Simulation summary

Q: What does r2SCAN give for the (110) surface of Cs3Te2Se2 (space group P-1) (4.4 Å film)?
A: The average DOS within approximately ±0.2 eV of the Fermi level is 1.572 states/eV per atom.

Q: What does r2SCAN give for TiCu5 intermetallic (space group F-43m, #216)?
A: The a-axis lattice constant is 6.701 Å.

Task: estimate the AM05 result for the (010) surface plane of Ca2AgCu2 intermetallic (space group C2/c, #15) (11.1-Å-thick slab).
Answer: work function Φ 2.4 eV

Task: estimate the r2SCAN result for an As atom occupying a Te lattice site (As_Te) (next to 1 Cd, 3 Pb and 2 Sn) in lead cadmium tin telluride (Pb2CdSnTe4) (space group P2/m, #10) (dopant: As, 6.25%).
Answer: mean dopant-site bond length (CN = 6) 2.976 Å

Q: What does HSE06 give for a Na atom occupying a Li lattice site (Na_Li) in Cs2 Li1 O4 P1 (space group Cmc21, #36) (substituted fraction x = 1/4)?
A: The substitution energy E_sub is 0.9 eV.

Q: What does HSE06 give for the (10-10) surface plane of 2H-CuAlO2 (space group P63/mmc, #194) (7.4-Å-thick slab)?
A: The theoretical smallest valence-to-conduction band gap at the same k-point is 3.762 eV.

Task: estimate the PBEsol result for a Cd atom occupying a Mn lattice site (Cd_Mn) in manganese zinc tungsten oxide (MnZn2WO6) (space group R3, #146) (substituted fraction x = 1/4) (remark: not the ground state).
Answer: total spin moment per cell 15 μB and max. atomic spin moment ms 4.065 μB

Q: What does SevenNet-l3i5 (machine-learned potential) give for a neutral Cs vacancy (10-fold site) in Cs3PdH5 (space group P4/mbm) (36-atom cell, from the pure elements)?
A: The E_form is 1.2 eV.

Q: What does PBEsol give for a neutral B monovacancy (V_B) in B1 Ca3 O3 P1 (space group P63/mmc, #194) (relative to the pure elements, supercell of 48 atoms) (remark: doubtful)?
A: The E_form is 9.5 eV.

Task: estimate the HSEsol result for the (10-10) surface plane of Mg2Tl intermetallic (space group P-62m, #189) (21.1-Å-thick slab).
Answer: average DOS within approximately ±0.2 eV of the Fermi level 0.297 states/eV per atom

Q: What does r2SCAN give for a neutral Al monovacancy (V_Al) (next to 4 As) in Al3 As2 Sb1 (space group P63mc, #186) (48-atom host supercell) (remark: doubtful: the moment doesn't fit the electron count, so bands are partly filled on this k-mesh)?
A: The total spin moment per cell is 0.778 μB and the max. atomic spin moment ms is 0.247 μB.

Task: estimate the r2SCAN result for the (101) surface of ZrAu (space group P4/mmm) (9.8 Å film).
Answer: average DOS within approximately ±0.2 eV of the Fermi level 1.162 states/eV per atom

Q: What does LDA give for a neutral S monovacancy (v_S) (site 1 of 3) in S3 Sn1 Te1 V1 (space group P3m1, #156) (relative to the pure elements, supercell of 24 atoms) (remark: doubtful: it includes the strain energy of another functional's geometry)?
A: The E_form is 2.9 eV.

Task: estimate the BEEF-vdW result for Ru2Co3Ni2 (space group R3m).
Answer: average DOS within approximately ±0.2 eV of the Fermi level 1.493 states/eV per atom, electron spin polarization in an energy window around EF -31.43 % and max. atomic spin moment ms 1.583 μB

Task: estimate the PBEsol result for a neutral Cd monovacancy (V_Cd) (site 1 of 2) in ordered Mg0.5Cd0.5S0.75Te0.25 (space group R3m, #160) (32-atom host supercell) (remark: doubtful).
Answer: total spin moment per cell 0.205 μB and max. atomic spin moment ms 0.047 μB

Task: estimate the HSE06 result for a neutral Si vacancy (next to 4 Si) in Sn3Si5 (space group P-4m2) (32-atom cell, Sn-rich) (remark: doubtful: it includes the strain energy of another functional's geometry).
Answer: E_form 4.0 eV